Calculated properties

Formula & Symmetry & System & Functional & E$_{vac}$ − E$_{F}$ [eV] \\
\hline
rhombohedral CaAu$_{2}$Al & R$\bar{3}$m & (11$\bar{2}$0) facet, 4.5 Å film & r²SCAN & 3.04 \\
tetragonal Zr$_{2}$PdH$_{2}$ & I4/mmm & (100) facet, 9.5 Å film & GGA-PBEsol & 3.94 \\
trigonal Sc$_{2}$Pt$_{3}$Sn & P$\bar{3}$m1 & (10$\bar{1}$0) facet, 11.9 Å film & r2SCAN+SOC & 4.06 \\
orthorhombic ScMo$_{5}$ & Cmmm & (010) facet, 9.6 Å film & HISS & 3.87 \\
Mn2Fe5Co & I4mm & (100) surface, 9.8 Å film & GGA-PBEsol & 4.93 \\
cubic Pd$_{6}$BBi$_{2}$ & Fm$\bar{3}$m & (111) facet, 14.5 Å film & r²SCAN & 4.53 \\
orthorhombic RhPtPd$_{2}$Ga$_{2}$ & Pmc2$_{1}$ & (110) facet, 10.8 Å film & r²SCAN & 4.76 \\
tetragonal ZrIr$_{2}$In & I4/mmm & (100) facet, 6.4 Å film & v2-sregTM & 4.25 \\
tetragonal Ir$_{3}$Ni & P4/mmm & (110) facet, 3.8 Å film & vdW-DF-cx & 5.41 \\
tetragonal Hf$_{4}$NiAl & P4/mcc & (101) facet, 4.1 Å film & r2SCAN+rVV10 & 3.83 \\
tetragonal Hf$_{4}$PdCu & P4/mmm & (110) facet, 4.5 Å film & N12 & 3.52 \\
tetragonal ZrGa$_{2}$Al & I$\bar{4}$m2 & (100) facet, 7.7 Å film & HISS & 4.40 \\
SrMg$_{2}$PtGa & - & film, in (100) orientation,, about 9 Å thick, with In for the outermost Ga & GGA-PBEsol & 3.45 \\
Ti2RhNiSb2 & R3m & (11-20) surface, 4.2 Å film & LDA & 4.09 \\
Ca$_{2}$Pd$_{4}$InSn & - & film, in (10$\bar{1}$0) orientation,, about 8 Å thick, with Eu for the outermost Ca & r²SCAN & 3.26 \\
tetragonal TiIr$_{4}$Al$_{5}$ & P4/mmm & (110) facet, 8.3 Å film & HSE & 4.89 \\
hexagonal Hf$_{6}$PtSe$_{2}$ & P$\bar{6}$2m & (10$\bar{1}$0) facet, 6.4 Å film & HISS & 3.88 \\
orthorhombic ZrNb$_{2}$C$_{2}$ & Immm & (100) facet, 9.7 Å film & BEEF-vdW & 3.67 \\
tetragonal SrCa$_{2}$Pd$_{2}$ & P4/mbm & (100) facet, 11.8 Å film & WC & 1.85 \\
tetragonal TiRhPtAu & I$\bar{4}$m2 & (100) facet, 11.9 Å film & vdW-DF3-opt1 & 4.86 \\
MnNi5 & - & (10-10) film, about 7 Å thick ({11-20} on the underlying hexagonal axes), with Co for the outermost Ni & HSE & 4.23 \\
orthorhombic Mg$_{3}$Pd$_{3}$Ga$_{2}$ & Cmcm & (001) facet, 19.6 Å film & HSE & 4.33 \\
NbSn2S6 & C2/m & sheet, 1 layer & LDA & 5.92 \\
LaCo$_{2}$Zn$_{5}$ & - & film, in (010) orientation,, about 7 Å thick (on the ordered crystal's own axes), with Cd for the outermost Zn & WC & 3.59 \\